Computed values

## MoBr4 (P2/c)
r2SCAN+rVV10 results
formation energy: -0.65 eV per atom
measured: MoBr4 (phase not stated): formation enthalpy = -76.8 kcal/mol, or -0.666 eV/atom (298 K)

## ThIn (Cmcm, orthorhombic)
PBEsol results
formation energy: -0.26 eV per atom

## La2O2Te (I4/mmm)
PBE results
formation energy: -3.00 eV per atom

## aluminum vanadate (AlVO<sub>4</sub>) (I-4, tetragonal)
r2SCAN results
formation energy: -2.82 eV per atom

## U3SiB4 (Pmmm)
r2SCAN results
formation energy: -0.45 eV per atom

## K<sub>4</sub>BaU<sub>3</sub>O<sub>12</sub> (Im-3m, cubic)
r2SCAN+rVV10 results
formation energy: -3.02 eV per atom

## AgGdSe2 (I41md)
r2SCAN results
formation energy: -1.37 eV per atom

## Li<sub>2</sub>AgVS<sub>4</sub> (P-42m, tetragonal)
r2SCAN results
formation energy: -1.01 eV per atom

## CsRb<sub>3</sub>NaAu<sub>5</sub> (P4mm, tetragonal)
r2SCAN results
formation energy: -0.28 eV per atom

## Ba<sub>2</sub>SrIrO<sub>6</sub> (C2/m, monoclinic)
PBE results
formation energy: -2.08 eV per atom

## orthorhombic perovskite KHgF<sub>3</sub>
r2SCAN+rVV10 results
formation energy: -2.20 eV per atom

## La<sub>3</sub>AlC (Pm-3m, cubic)
r2SCAN results
formation energy: -0.28 eV per atom